Computed values

formula, symmetry, functional, average high-frequency dielectric constant, mean long-wavelength refractive index
HfO6PtSr2, "C2/m, monoclinic", r²SCAN+D3(BJ)-ATM, 5.111, 2.261